Simulation summary

Within LDA, hexagonal ReWS₄ in P6̄m2 is found to have a volume of 16.6 Å^3/atom.

double perovskite Ba2MgWO6 in Fm-3m (+1.6% biaxial strain in the (001) plane, other dimensions held) was studied in PBEsol, where its average nearest-neighbor distance equals 2.144 Å, its d_min(W–first shell) equals 1.936 Å and its distance from W to its farthest first-shell neighbor equals 1.945 Å.

Sc2InGaS6 in R3 was studied in HSEsol, where its calculated electronic band gap equals 1.88 eV.

LuNbO4 in P-4m2 (on the lattice of ScNbO4) was studied in LAK, where its calculated electronic band gap equals 1.75 eV.

cubic AlPdZn₂ in F4̄3m was studied in revPBE, where its DOS within ~0.2 eV of EF equals 0.209 states/eV per atom and its average band velocity magnitude at EF equals 12.62 10⁵ m/s.

Within PBE, FePtPd in Imm2 (on the lattice of FePtNi) is found to have a DOS within ~0.2 eV of EF of 0.739 states/eV per atom, an average band velocity magnitude at EF of 4.050 10⁵ m/s, a spin polarisation in the vicinity of the Fermi level of -14.78 % and a maximum local spin moment of 2.904 μB.

orthorhombic Cu₃Ni in Cmmm was studied in PBEsol, where its volume equals 11.1 Å^3/atom.

trigonal hafnium ditelluride in P3̄m1 (-1.2% [0001] uniaxial strain) was studied in LDA (VWN), where its DOS within ~0.2 eV of EF equals 0.308 states/eV per atom and its average band velocity magnitude at EF equals 5.188 10⁵ m/s.